Q: What does r²SCAN give for the amorphous SiO2/HfO2 interface modified by an oxide layer of 50 at.% V and 50 at.% Zr on a cation basis (remark: a learned potential made the glass)?
A: The additional thickness is 3.17 angstrom and the energy per cation relative to the crystalline oxide is 0.081 eV.

Task: estimate the r²SCAN result for amorphous SiO2/HfO2 with an oxide layer of 50% Ge and 50% Nb (remark: a learned potential made the glass).
Answer: additional thickness 3.09 angstrom and energy per cation relative to the crystalline oxide 0.145 eV

Task: estimate the r²SCAN result for the amorphous SiO2/HfO2 interface modified by an oxide layer of 50 at.% Cs and 50 at.% Zr on a cation basis (remark: a learned potential made the glass).
Answer: additional thickness 3.27 angstrom and energy per cation relative to the crystalline oxide -0.776 eV